formula, space group, case, method, remark, result
V_O–H pair near the HfO2/GaN(0001) heterointerface, -, "amorphous HfO2 on GaN(0001) (Ga face), interface no. 1, 0.8 Å from the interface into the HfO2", hybrid DFT (HSE06), one site in one model; includes a wider rearrangement of the stack; a lower structure may be missing; not checked against measurements, "energy gained by binding H, relative to interstitial H 4.6 Å into a-HfO2, for EF at the centre of the GaN gap -0.20 eV"
amorphous In-Ga-Zn oxide (In:Ga:Zn = 3:1:2), -, "O atom (bonded to 2 In and 1 Ga; 2.61 Å from the defect) at an O vacancy (charge 0; the missing O was bonded to 3 In and 1 Ga; nearest metals In at 1.9 Å, In at 2.1 Å, In at 2.3 Å, Ga at 2.9 Å and Zn at 3.3 Å)", HSE06 on r²SCAN geometries, such values missed their lab check; a learned potential made the glass, ¹⁷O C_Q 4.64 MHz
m-HfO2, -, "N–Ca defect pair (N_O–Ca_Hf), charge -2, spin 1/2, on the O site with 4 Hf at a mean 2.20 Å, about C1 symmetry, nucleus: O with 3 Hf at 2.11 to 2.16 Å and 1 Ca at 2.28 Å, 2.76 Å from the atom with the most spin", PBEsol on HSE06 geometries, -, ¹⁷O Fermi contact term -8.03 MHz; anisotropic part b of the ¹⁷O hyperfine interaction (A∥ = a_iso + 2b) -4.77 MHz; eQV_zz/h at the ¹⁷O nucleus 1.52 MHz; spin density integrated over the atom's Voronoi cell 0.028 electrons
gaseous ZnMe(OAc), -, name: (acetato)(methyl)zinc, G0W0@ωB97X-D3(BJ)//ωB97X-D3(BJ), not checked against measurements, "EB of occupied level 14 (numbered from the HOMO, degenerate levels grouped) 17.4 eV; EB of occupied level 15 (numbered from the HOMO, degenerate levels grouped) 18.5 eV; EB of occupied level 16 (numbered from the HOMO, degenerate levels grouped) 22.0 eV; EB of occupied level 17 (numbered from the HOMO, degenerate levels grouped) 24.3 eV; EB of occupied level 18 (numbered from the HOMO, degenerate levels grouped) 30.2 eV; EB of occupied level 19 (numbered from the HOMO, degenerate levels grouped) 33.3 eV"
"one Mn atom on free-standing pristine monolayer 1H-WSe2, at 4% biaxial tension", -, "where it lands, in a periodic sheet of 81 atoms", HSE06+rVV10 on r²SCAN+rVV10 geometries, the spin state depends on the k-mesh, highest occupied eigenvalue aligned to the electrostatic vacuum potential on the atom's side -4.32 eV; E_LUMO vs. vacuum level on the side with the atom -4.04 eV
non-crystalline In-Zn oxide of metal composition In:Zn = 2:1, -, "O atom (of a hydroxyl; neighbours Zn at 2.14 Å (which has 5 O), In at 2.17 Å (6 O), In at 2.22 Å (6 O); H at 0.980 Å; 0.98 Å from the defect) at interstitial H (charge +1; as a hydroxyl; nearest metals In at 2.6 Å, In at 2.6 Å, Zn at 2.7 Å, Zn at 2.8 Å and Zn at 3.0 Å), 1 eV line broadening, absolute energy scale set by the measured peak of ZnO", r²SCAN with half a core hole, such values missed their lab check; a learned potential made the glass; includes a lasting rearrangement of the glass, rising-edge energy at 0.25 Mb in the O K-edge absorption spectrum 533.63 eV; O K-edge absorption centroid position in the 528–548 eV window 539.89 eV; oxygen K-edge absorption peak energy (1st of 2 peaks) 538.1 eV; position of the 2nd of 2 oxygen K-edge absorption peaks 541.4 eV
first transition state in the aqueous cleavage of the Si-C bond of Si(OSiH3)2(OH)-CH3 (a cluster model of a low-k organosilicate) by two HF, -, "3 further explicit waters, etchant at 1 mol/L, its parts already together, associative path; at this point: Si-F forms and H transfer", B3LYP-D4/C-PCM, -, length of the Si–C bond to the leaving group 1.856 Å; magnitude of the imaginary wavenumber 139 1/cm; Si-F distance (forming bond) 2.111 Å; attack angle relative to the bond to the leaving group 83 deg
2-atom Ag nanocluster on the (101) face of α-cristobalite SiO2 carrying 2.4 Me3SiO groups/nm² and 2.4 OH groups/nm², -, "lowest-energy structure found, unreacted with the surface", r²SCAN+rVV10, this method missed its lab check; may include a change of the surface itself; an atom lies within the surface; the flat form isn't level, E/atom above the bulk metal 1.74 eV; energy released per atom on forming the adsorbed cluster from free gas-phase atoms (positive if exothermic) 1.43 eV
Sn on In's site with added F near the interface of amorphous HfO2 on amorphous In2O3, -, 0.3 Å into the amorphous In2O3 from interface 1, hybrid DFT (HSE06), one site in one model; includes a wider rearrangement of the stack; not checked against measurements, "reaction energy of passivation with F2 as the atomic reservoir, EF at midgap of amorphous In2O3 (negative if exothermic) -1.75 eV; energy change on passivation from HF, evolving 1/2 H2, with the Fermi level at midgap of amorphous In2O3 (exothermic < 0) 1.15 eV"
"splitting of surface-bound Hf(CH3)2 into surface-bound Hf(CH3) and CH3 on the Si-terminated (210) face of HfSi (b shortest, a longest)", -, -, r²SCAN+rVV10//rev-vdW-DF2, the same calculation in rev-vdW-DF2 missed its lab check, activation energy (Ea) relative to the adsorbed reactant state 1.59 eV
SrTiO3 in the amorphous state, -, "reaction Ti-O + HF → Ti-F + H-O of one molecule with one Ti-O bond, at one 1.84 Å bond picked for a low product, with the attacked Ti bonded to 5 O, and the leaving O to 1 Ti and 4 Sr at angles of 89°, 95°, 105° and 159° to the bond, before the molecule comes", r²SCAN+rVV10, a learned potential made the glass, Bader charge on Ti at the site of attack 2.22 e; Bader charge of the leaving oxygen -1.30 e
the reaction Al(CH3)3Cl* + MoCl4* → Al(CH3)2Cl* + Mo(CH3)Cl4* on Mo(111), -, -, rev-vdW-DF2, this method puts whole depositions too far uphill, "energy change of the surface reaction, each species adsorbed on its own -1.58 eV"
clean GaN(000-1)-2×2 with Ga adatoms, -, "neutral Ca atom on Ga's site, 1.05 nm² cell", RPBE//r²SCAN+rVV10, r2SCAN+rVV10 missed its lab check; the polar slab has an unscreened field, "adatom-site segregation energy from layer 6, negative if favorable -4.13 eV; E_seg (layer 6 → layer 2), negative if favorable -2.47 eV; layer-6-to-layer-4 segregation energy, negative values favour segregation -0.20 eV"
"thermal ALD of CuAl on Al/Cu-terminated η2-CuAl(001) (axes b < c < a) from [Cu(iPr-amd)]2, then Al(CH3)2Cl, then H2", -, "doses: 10 Pa for 2 s then 100 Pa for 10 s then 100 Pa for 10 s, with 5 s purges, iPr-amd: N,N'-diisopropylacetamidinate", a mean-field microkinetic model on RPBE//rev-vdW-DF2 (worse than guessing on published processes), "this model missed its lab check; growth from the precursor alone may be false; the precursor already loosens a ligand as it lands; the model has no sink for the precursor's carbon, so any that stays limits growth; saturation is unsure, as dense layers rebuild the surface; the cycles deposit an excess of the co-reactant's metal, off the film's composition, with solid C favoured", net Al atom uptake per ALD cycle at 400 °C 61 atoms/nm²; net Cu atom uptake per ALD cycle at 400 °C 0.37 atoms/nm²
dissociation of SiH3N(C(CH3)(NCH(CH3)2))(CH(CH3)2)* into SiH2N(C(CH3)(NCH(CH3)2))(CH(CH3)2)* and H* on Co/Si-terminated CoSi(100), -, -, r²SCAN+rVV10//rev-vdW-DF2, "the same calculation in rev-vdW-DF2 missed its lab check; a lower, chelated state may have been missed; it probably has a faster way to split; the slab's lower magnetic state isn't used", activation energy (Ea) relative to the adsorbed reactant state 0.59 eV
diamond cubic Si, Fd-3m, "Al on Si's site next to Pt on Si's site, net spin 0 μB at charge +1 and 1 μB at charge 0", DFT (r2SCAN), such energies were too low in their lab check, "vertical photoluminescence energy for electron capture at charge +1 0.49 eV; vertical optical ionization energy, electron to the conduction band, initial charge state 0 0.67 eV; vertical optical emission energy, defect to valence band, charge 0 before capture 0.10 eV; vertical hole photoionization energy of the defect in charge state +1 0.28 eV"